Calculated properties

ωB97M-V/SMD//B3LYP-D4 gives the reaction intermediate for cleavage of the Nb–O bond in NbO(OH)2-ONbO(OH)2 (Nb2O5 cluster model) by HCl in aqueous solution (3 further explicit waters, etchant at 1 mol/L, its parts already together, a path on which the metal first binds the new group; at this point: with the bond whole and a new group other than water on the metal) a WBI(Nb–O_leaving) of 1.06, a central Nb atomic charge (IAO) of 1.69 e, a leaving-oxygen IAO charge of -0.77 e and a WBI(Nb–Cl, new bond) of 0.62.